Calculated properties

When rutile TiO2 with 2 La for Ti and 1 O vacancy in 8 formula units (lowest arrangement found, (110) film at +2% biaxial strain, space group P1) is calculated with r2SCAN+rVV10 (remark: not checked against measurements; the rutile cell is partly reconstructed; for one orientation of the dopants), the mean bond distance around Ti is 1.901 Å, the shortest Ti bond length is 1.716 Å, the effective co-ordination number of titanium is 4.7, the largest titanium shift from the ideal position is 0.69 Å, the mean bond distance around La is 2.433 Å and the shortest La bond length is 2.335 Å.

We ran r2SCAN+rVV10 on Al-doped rutile TiO2 with 2 Al replacing Ti and 2 interstitial H per 8 formula units (stress-free P1 structure, lowest-energy arrangement identified) (remark: not checked against measurements) and found that its mean bond distance around Ti is 1.936 Å, its shortest Ti bond length is 1.816 Å, its effective co-ordination number of titanium is 5.5, its largest titanium shift from the ideal position is 0.26 Å, its mean bond distance around Al is 1.914 Å and its shortest Al bond length is 1.884 Å.

When rutile TiO2 with 4 interstitial H and 1 Ti vacancy in 8 formula units (stress-free P1 structure, lowest-energy arrangement identified) is calculated with r2SCAN+rVV10 (remark: not checked against measurements), the mean bond distance around Ti is 1.936 Å, the shortest Ti bond length is 1.759 Å, the effective co-ordination number of titanium is 5.5, the largest titanium shift from the ideal position is 0.22 Å, the largest oxygen shift from the ideal position is 0.19 Å and the mean bond distance around H is 0.990 Å.

When TiO2 in the rutile structure ((110) film clamped to the lattice of RhO2, space group Cmm2) is calculated with r2SCAN+rVV10 (remark: not checked against measurements), the mean bond distance around Ti is 1.948 Å, the shortest Ti bond length is 1.880 Å, the effective co-ordination number of titanium is 5.6, the largest titanium shift from the ideal position is 0.15 Å and the largest oxygen shift from the ideal position is 0.01 Å.

We ran r2SCAN+rVV10 on Ce-substituted α-PbO2-type TiO2 (2 Ce_Ti per 8 f.u.) (one quasi-random cell, stress-free, space group Pc) (remark: not checked against measurements; the α-PbO2-type cell is partly reconstructed; the α-PbO2-type cell's phonons weren't tested) and found that its mean bond distance around Ti is 1.928 Å, its effective co-ordination number of titanium is 5.1, its mean bond distance around Ce is 2.248 Å and its effective co-ordination number of cerium is 6.1.

When anatase TiO2 with 4 In for Ti and 2 O vacancies in 8 formula units (lowest arrangement found, stress-free, space group C2/m) is calculated with r2SCAN+rVV10 (remark: not checked against measurements; the anatase cell is partly reconstructed), the mean bond distance around Ti is 1.835 Å, the shortest Ti bond length is 1.794 Å, the effective co-ordination number of titanium is 4.1, the largest titanium shift from the ideal position is 0.26 Å, the mean bond distance around In is 2.170 Å and the shortest In bond length is 2.110 Å.

We ran r2SCAN+rVV10 on anatase-phase TiO2 in which zirconium replaces 1 of the titanium atoms in 8 formula units (pseudomorphic (001) layer, equibiaxial strain -2%, crystal symmetry P1) (remark: not checked against measurements) and found that its mean bond distance around Ti is 1.934 Å, its shortest Ti bond length is 1.878 Å, its effective co-ordination number of titanium is 5.8, its largest titanium shift from the ideal position is 0.08 Å, its mean bond distance around Zr is 2.049 Å and its shortest Zr bond length is 2.018 Å.

When an anatase TiO2 supercell of 8 formula units with 1 Ga and 1 Ta substituting for Ti (lowest-energy config. found, stress = 0, SG P-42m) is calculated with r2SCAN+rVV10 (remark: not checked against measurements), the mean bond distance around Ti is 1.947 Å, the shortest Ti bond length is 1.891 Å, the effective co-ordination number of titanium is 5.9, the largest titanium shift from the ideal position is 0.06 Å, the mean bond distance around Ga is 1.965 Å and the shortest Ga bond length is 1.935 Å.

We ran r2SCAN+rVV10 on TiO2 in the rutile structure ((101) thin film, in-plane strain 50% of that for lattice matching to RuO2, film space group P21/c) (remark: not checked against measurements) and found that its mean bond distance around Ti is 1.950 Å, its shortest Ti bond length is 1.942 Å, its effective co-ordination number of titanium is 6, its largest titanium shift from the ideal position is 0.00 Å and its largest oxygen shift from the ideal position is 0.03 Å.

We ran r2SCAN+rVV10 on the anatase phase of TiO2 (epitaxial (112) film, -1% in-plane biaxial strain, C2/c symmetry) (remark: not checked against measurements) and found that its mean bond distance around Ti is 1.941 Å, its shortest Ti bond length is 1.922 Å, its effective co-ordination number of titanium is 6, its largest titanium shift from the ideal position is 0.02 Å and its largest oxygen shift from the ideal position is 0.02 Å.

When Sr-doped rutile TiO2 with 1 Sr replacing Ti and 2 interstitial H per 8 formula units (stress-free Cm structure, most stable atomic arrangement found) is calculated with r2SCAN+rVV10 (remark: not checked against measurements; the rutile cell is partly reconstructed), the mean bond distance around Ti is 1.923 Å, the shortest Ti bond length is 1.807 Å, the effective co-ordination number of titanium is 5.2, the largest titanium shift from the ideal position is 0.53 Å, the mean bond distance around Sr is 2.403 Å and the shortest Sr bond length is 2.335 Å.

We ran r2SCAN+rVV10 on rutile-structured TiO2 with 2 lanthanum substituted for titanium and 1 missing oxygen atom per 12 formula units (stress-free P1 structure, lowest-energy arrangement identified) (remark: not checked against measurements; the rutile cell is probably only metastable; the rutile cell is partly reconstructed; the rutile cell can't hold a distortion that may lower it) and found that its mean bond distance around Ti is 1.912 Å, its shortest Ti bond length is 1.743 Å, its effective co-ordination number of titanium is 5, its largest titanium shift from the ideal position is 0.98 Å, its mean bond distance around La is 2.461 Å and its shortest La bond length is 2.287 Å.

We ran r2SCAN+rVV10 on TiO2 in the α-PbO2 structure with 2 Ti replaced by Nd and 1 oxygen vacancy in a cell of 12 formula units (stress-free P1 structure, lowest-energy arrangement identified) (remark: not checked against measurements; the α-PbO2-type cell is partly reconstructed; the α-PbO2-type cell's phonons weren't tested) and found that its mean bond distance around Ti is 1.913 Å, its effective co-ordination number of titanium is 5.1, its mean bond distance around Nd is 2.469 Å and its effective co-ordination number of neodymium is 7.9.

We ran r2SCAN+rVV10 on TiO2 (anatase) with mixed substitutional and interstitial Be doping (1 in place of Ti and 1 interstitial per 16 f.u.) (stress-free P1 structure, lowest-energy arrangement identified) (remark: not checked against measurements) and found that its mean bond distance around Ti is 1.935 Å, its effective co-ordination number of titanium is 5.7, its mean bond distance around Be is 1.651 Å and its effective co-ordination number of beryllium is 3.9.

We ran r2SCAN+rVV10 on rutile TiO2 with 1 Ta for Ti and 1 N for O in 8 formula units (lowest arrangement found, stress-free, space group Cm) (remark: not checked against measurements) and found that its mean bond distance around Ti is 1.960 Å, its shortest Ti bond length is 1.862 Å, its effective co-ordination number of titanium is 5.8, its largest titanium shift from the ideal position is 0.11 Å, its mean bond distance around Ta is 1.978 Å and its shortest Ta bond length is 1.957 Å.

We ran r2SCAN+rVV10 on an anatase TiO2 supercell of 16 formula units with 2 Ga and 1 W substituting for Ti (lowest-energy config. found, stress = 0, SG P-4m2) (remark: not checked against measurements) and found that its mean bond distance around Ti is 1.944 Å, its shortest Ti bond length is 1.895 Å, its effective co-ordination number of titanium is 5.9, its largest titanium shift from the ideal position is 0.09 Å, its mean bond distance around Ga is 1.967 Å and its shortest Ga bond length is 1.928 Å.